| crystal | space group | case | theory | remark | result |
|---|---|---|---|---|---|
| Rb2InGaAs2O | Cm | - | PBEsol | doubtful | hole effective mass mh* harmonically averaged over directions 0.324 m₀ |
| CsScS2 | P6_3/mmc | under 0.5 GPa pressure | HSE06 | - | volumetric strain -0.989 % |
| IrNi5 | P-62m | at 4 GPa | PBEsol | - | density of states within about 0.2 eV of the Fermi energy 1.591 states/eV per atom; near-EF spin polarization -51.52 %; maximum site-projected spin moment 0.710 μB |
| C2H6Hg | P2_1/c | - | SCAN+rVV10 | doubtful: it includes the strain energy of another functional's geometry | heat of formation -0.05 eV/atom |